Calculated properties

[DFT-r2SCAN] orthorhombic LaBaSiO3N (Pnma): volume = 14.8 Å³ per atom
[DFT-r2SCAN] tetragonal HfBaN2 (P4/nmm): density = 7.97 g/cm³, energy above competing phases = -115 meV/atom, cohesive energy = 6.07 eV/atom